{"compound": "wurtzite AlN", "space_group": "P63mc", "system": "Si on N's site", "method": "r²SCAN", "d_min(Si–N), q = +5 [Å]": 1.79, "off-center displacement of Si (charge state +5) [Å]": 1.53, "d_min(Si–N), q = +3 [Å]": 1.83, "off-center displacement of Si (charge state +3) [Å]": 0.68, "d_min(Si–Al), q = 0 [Å]": 2.22, "off-center displacement of Si (charge state 0) [Å]": 0.10}